Computed values

The Ti-O pair (Ti on Nb's site and interstitial O) in Nb [Im-3m] (108-site supercell, 2.15 Å apart, sharing 4 host neighbours, O beside 5 Nb) was studied in r2SCAN meta-GGA, where its minimum O-Nb distance equals 2.06 Å.